When the (10-14) surface of Nb6Ni7 in R-3m is calculated with DFT-r2SCAN, the surface energy is 2.5 J/m².
We ran DFT-r2SCAN on the (102) surface plane of Mo-Ni-Zn compound MoNi$_9$Zn$_2$ in P4/mmm and found that its surface energy is 2.6 J/m².
When the (10-10) surface plane of scandium bismuth selenide Sc$_2$BiSe in P-6m2 is calculated with r2SCAN+rVV10, the surface energy is 0.9 J/m².
When the Cu$_2$InAlSeS$_3$(010) surface in P1 is calculated with DFT-r2SCAN, the surface energy is 0.5 J/m².
When the (10-12) surface of AcPdSi in P63/mmc is calculated with DFT-r2SCAN, the surface energy is 1.0 J/m².
When the (10-12) surface of GdCrTeO6 in P-31c is calculated with r2SCAN+U, the surface energy is 1.3 J/m².
When the (041) surface plane of Y-Co-Sn compound Y$_2$CoSn$_6$ in Cmmm (non-spin-polarized) is calculated with DFT-r2SCAN, the surface energy is 0.9 J/m².
When the (100) surface of BaAg2SiS4 in I222 is calculated with DFT-r2SCAN (remark: perhaps lowered by a distortion), the surface energy is 0.4 J/m².
When the (100) surface plane of gadolinium copper antimonide GdCuSb$_2$ in P4/nmm is calculated with DFT-r2SCAN, the surface energy is 0.9 J/m².
We ran r2SCAN+D4 on the (010) surface plane of orpiment (diarsenic trisulfide) and found that its surface energy is 0.1 J/m².
We ran DFT-r2SCAN on the (001) surface of ScTi2Co3 in P4/mmm and found that its surface energy is 2.2 J/m².
We ran r2SCAN+rVV10 on the (331) surface plane of hafnium zirconium nitride Hf$_6$Zr$_3$N in Cmc2$_1$ and found that its surface energy is 2.2 J/m².
When the Ge$_5$Te$_4$Se(112) surface in I4/mmm is calculated with r2SCAN+rVV10, the surface energy is 0.3 J/m².
When the (10-10) surface plane of magnesium mercury oxide MgHg$_4$O$_5$ in P3m1 is calculated with r2SCAN+rVV10, the surface energy is 0.7 J/m².
When the (114) surface plane of thallium samarium telluride Tl$_9$SmTe$_6$ in I4/m is calculated with r2SCAN+rVV10 (remark: perhaps lowered by a distortion), the surface energy is 0.3 J/m².
We ran DFT-r2SCAN on the (110) surface of Ni27ZnSi26 in Pm-3m (no spin) and found that its surface energy is 0.6 J/m².
When the (10-14) surface plane of W-Mo compound W$_7$Mo in R-3m is calculated with DFT-r2SCAN, the surface energy is 3.6 J/m².
We ran DFT-r2SCAN on the (103) surface plane of Co-Pt compound CoPt$_4$ in I4/mmm and found that its surface energy is 1.8 J/m².
We ran DFT-r2SCAN on the (11-20) surface of CaPt5 in P6/mmm and found that its surface energy is 1.7 J/m².
When the (011) surface plane of Tb-Ni-Rh compound Tb$_2$NiRh$_2$ in Cmce (non-spin-polarized) is calculated with DFT-r2SCAN, the surface energy is 1.6 J/m².
We ran DFT-r2SCAN on the (211) surface plane of Ta-Mo-Os compound Ta$_2$MoOs in Fm-3m and found that its surface energy is 3.4 J/m².
We ran DFT-r2SCAN on the (001) surface of Cs16SrHg7I8Br24 in Cm and found that its surface energy is 0.1 J/m².
We ran DFT-r2SCAN on the (010) surface of Na2Ti6O13 in C2/m and found that its surface energy is 0.9 J/m².
When the (10-14) surface plane of Zn-Al compound ZnAl in R-3m is calculated with DFT-r2SCAN, the surface energy is 0.7 J/m².
When the seligmannite PbCuAsS$_3$(111) surface is calculated with r2SCAN+rVV10, the surface energy is 0.5 J/m².
When the (102) surface plane of ruthenium tungsten silicide Ru$_2$WSi in P4/mmm is calculated with DFT-r2SCAN, the surface energy is 2.5 J/m².
We ran DFT-r2SCAN on the (10-1) surface plane of barium neptunium niobium oxide Ba$_2$NpNbO$_6$ in C2/m and found that its surface energy is 1.0 J/m².
We ran DFT-r2SCAN on the (100) surface plane of Ti-Rh-Al compound Ti$_8$Rh$_7$Al$_{15}$ in Imm2 and found that its surface energy is 2.1 J/m².
When the Zr$_3$CBi(010) surface in Cmcm is calculated with DFT-r2SCAN, the surface energy is 1.1 J/m².
When the (123) surface of CdIn16Ge7Te32 in I-4 is calculated with DFT-PBEsol (remark: perhaps lowered by a distortion), the surface energy is 0.3 J/m².
When the (101) surface of Rh5AgZn6 in Immm is calculated with DFT-r2SCAN, the surface energy is 1.9 J/m².
We ran r2SCAN+rVV10 on the (10-13) surface plane of yttrium platinum arsenide YPtAs in P6$_3$/mmc and found that its surface energy is 1.5 J/m².